Simulation summary

zinc-blende MgSe (space group F-43m), +2.25% biaxial strain in the (111) plane, other dimensions held / PET-MAD-S 1.6 (machine-learned potential) / min. optical phonon freq. at Γ (imag. as negative) 255.9 cm⁻¹
MnSnAl (space group P42/mmc), on the lattice of MnGaAl / SevenNet-l3i5 (machine-learned potential) / min. optical phonon freq. at Γ (imag. as negative) -46.12 cm⁻¹
In3Ga2AsSb4 (space group R3m), -0.75% uniaxial strain along [0001] / DFT-PBEsol / min. optical phonon freq. at Γ (imag. as negative) 25.85 cm⁻¹
intermetallic MnAl2 (space group No. 191) / DFT-HSE06 (remark: not the ground state) / min. optical phonon freq. at Γ (imag. as negative) -28.96 cm⁻¹
intermetallic LaV2CoIr (space group No. 63) / MACE-MPA-0 (machine-learned potential) (remark: doubtful: it relaxed to a cell whose proportions differ from the given one's by over 8%) / min. optical phonon freq. at Γ (imag. as negative) 59.59 cm⁻¹
potassium sodium tantalum oxide K2NaTa3O9 (space group No. 164) / MACE-MPA-0 (machine-learned potential) / min. optical phonon freq. at Γ (imag. as negative) -31.56 cm⁻¹
gold lanthanum oxide AuLaO2 (space group No. 166) / DFT-PBEsol / min. optical phonon freq. at Γ (imag. as negative) 82.84 cm⁻¹
intermetallic SrCa3Pt (space group No. 221) / DFT-PBEsol / min. optical phonon freq. at Γ (imag. as negative) 43.34 cm⁻¹ / electron-phonon interaction constant lambda 0.147 / electronic mean free path ℓ at room temperature 16.10 nm
potassium titanium ruthenium oxide K2TiRuO6 (space group No. 225) / DFT-HSE06 / min. optical phonon freq. at Γ (imag. as negative) 196.9 cm⁻¹
N (space group No. 20), at 1 GPa / rVV10 / min. optical phonon freq. at Γ (imag. as negative) 51.06 cm⁻¹
H3BOF4 (space group No. 2) / rVV10 / min. optical phonon freq. at Γ (imag. as negative) 73.45 cm⁻¹
intermetallic LaSc2Ga3 (space group No. 123), +1.6% biaxial strain in the (001) plane / DFT-r2SCAN / min. optical phonon freq. at Γ (imag. as negative) 73.59 cm⁻¹
Ba2SeH2 (space group No. 139), -0.5% biaxial strain in the (100) plane / DFT-PBEsol / min. optical phonon freq. at Γ (imag. as negative) 73.90 cm⁻¹
In3Ga3As2Bi4 (space group No. 25) / DFT-PBEsol (remark: metallic, and in good metals electrons carry most of the heat; the lattice part leaves out scattering by electrons, so may be too high) / min. optical phonon freq. at Γ (imag. as negative) 15.75 cm⁻¹ / orientation-averaged phonon thermal conductivity at room temperature 1.584 W/mK / direction-averaged lattice contribution to the thermal conductivity at room temperature with every element isotopically pure 1.587 W/mK
LiO (space group P42/mnm), +1.6% uniaxial strain along [100], other dimensions held / DFT-PBEsol / min. optical phonon freq. at Γ (imag. as negative) 122.2 cm⁻¹
tungsten molybdenum selenide WMo3Se8 (space group No. 187), +1.5% uniaxial strain along [11-20], other dimensions held / rVV10 / min. optical phonon freq. at Γ (imag. as negative) 14.74 cm⁻¹
BaAuZn2Si (space group I4mm) / PET-OMat-S (machine-learned potential) / min. optical phonon freq. at Γ (imag. as negative) 80.40 cm⁻¹
Rb2TlAsO4 (space group No. 44) / r²SCAN+D3(BJ)-ATM / min. optical phonon freq. at Γ (imag. as negative) 35.89 cm⁻¹ / average ε∞ 3.208 / direction-averaged n(0) 1.791
sodium platinum selenide Na2PtSe2 (space group No. 36) / DFT-HSE06 / min. optical phonon freq. at Γ (imag. as negative) 19.02 cm⁻¹
intermetallic Zn4Al (space group No. 12) / DFT-PBEsol / min. optical phonon freq. at Γ (imag. as negative) 95.39 cm⁻¹ / electron-phonon interaction constant lambda 0.544 / electronic mean free path ℓ at room temperature 12.11 nm
intermetallic Mo2Ru4RhAl (space group No. 166) / DFT-PBEsol / min. optical phonon freq. at Γ (imag. as negative) 103.9 cm⁻¹
omega-Mo / DFT-HSE06 / min. optical phonon freq. at Γ (imag. as negative) -246.2 cm⁻¹
scandium aluminum phosphide ScAl4P5 (space group No. 82) / DFT-r2SCAN / min. optical phonon freq. at Γ (imag. as negative) 138.2 cm⁻¹
SeS2 (space group No. 1) / rVV10 (remark: doubtful: it relaxed to a cell whose proportions differ from the given one's by over 8%) / min. optical phonon freq. at Γ (imag. as negative) 29.00 cm⁻¹
scandium indium gallium nitride ScIn2GaN4 (space group No. 25) / DFT-HSE06 / min. optical phonon freq. at Γ (imag. as negative) -117.7 cm⁻¹
Al4Sb3Se (space group Pmm2), on the lattice of Sc4Sb3Se / DFT-HSE06 / min. optical phonon freq. at Γ (imag. as negative) -103.2 cm⁻¹
zirconium titanium gallium phosphide Zr3Ti3Ga2P (space group No. 189) / DFT-PBEsol / min. optical phonon freq. at Γ (imag. as negative) 129.8 cm⁻¹ / phonon resistivity ρph perpendicular to c at room temperature 84.22 μΩ-cm / c-axis ρe-ph at room temperature 21.50 μΩ-cm / electron-phonon interaction constant lambda 0.220 / electronic mean free path ℓ at room temperature 4.985 nm
intermetallic EuNiZnAl2 (space group No. 107) / HISS / min. optical phonon freq. at Γ (imag. as negative) 105.1 cm⁻¹
Ga2Al2BAs5 (space group No. 160), +0.5% biaxial strain in the (10-10) plane / PET-OMat-S+D3(BJ) (machine-learned potential) / min. optical phonon freq. at Γ (imag. as negative) 42.97 cm⁻¹
BaIrSiO6 (space group No. 149), -2% uniaxial strain along [11-20] / DFT-PBEsol (remark: doubtful) / min. optical phonon freq. at Γ (imag. as negative) 80.82 cm⁻¹
intermetallic TiRhAg2 (space group No. 139), at 3 GPa / PET-OMat-S (machine-learned potential) / min. optical phonon freq. at Γ (imag. as negative) 104.9 cm⁻¹
Al4P2AsSb (space group Amm2), -0.75% biaxial strain in the (001) plane / DFT-PBEsol / min. optical phonon freq. at Γ (imag. as negative) 51.38 cm⁻¹ / orientation-averaged phonon thermal conductivity at room temperature 29.67 W/mK / direction-averaged lattice contribution to the thermal conductivity at room temperature with every element isotopically pure 30.11 W/mK